GGA-PBE predicts that monoclinic Ta₃NbTi₂C₆ (space group #5) has a DOS within ~0.4 eV of EF of 0.315 states/eV per atom.
GGA-PBEsol gives monoclinic Ag₂CuSn (space group #11) (+3% (001) biaxial strain) a cell volume per atom of 17.1 Å^3/atom.
GGA-PBEsol predicts that NiAgCu (space group I4mm) (at 3 GPa) has a cell volume per atom of 12.5 Å^3/atom.
LDA gives tetragonal Cr₂As (space group #129) a magnetization M of 0.00 μB per atom.
PET-OMAD-S (machine-learned potential) gives GaAl2PAs2 (space group I-4m2) (+3% biaxial strain in the (001) plane) (remark: without LO-TO splitting) a highest phonon wavenumber at q = 0 (without LO–TO splitting) of 391 1/cm.
Experiment gives Nb2O5 (phase not stated) a formation enthalpy of -455.2 kcal/mol, or -2.82 eV/atom (298 K, combustion calorimetry). SCAN predicts that orthorhombic niobium pentoxide (space group #55) (remark: doubtful: it includes the strain energy of another functional's geometry) has a formation energy of -2.88 eV per atom.
LDA gives rhombohedral Al₄C₂Sn (space group #160) (at 2 GPa) a DOS within ~0.2 eV of EF of 0.220 states/eV per atom.
GGA-PBEsol gives trigonal Ta₃Nb₅N₈ (space group #156) (-2.4% (0001) biaxial strain) a cell volume per atom of 10.2 Å^3/atom.
CHGNet 0.3.0 (machine-learned potential) gives tetragonal lead-tin yellow type I (space group #135) ((100) plane strained biaxially by +2.4%, remaining dimensions unchanged) an E(ε) − E(0) of 3.557 meV/atom and a direction-averaged in-plane stress σip (positive for tension) of 1.645 GPa.
GGA-PBE gives beta-Nb2N (space group P-31m) a cell volume per atom of 13.6 Å^3/atom.
LDA predicts that MgGeSe2 (space group P-6m2) has a calculated E_gap of 0.00 eV.
PET-OMat-S (machine-learned potential) gives PtCo2Ni (space group P3m1) (remark: without LO-TO splitting) a highest phonon wavenumber at q = 0 (without LO–TO splitting) of 292 1/cm.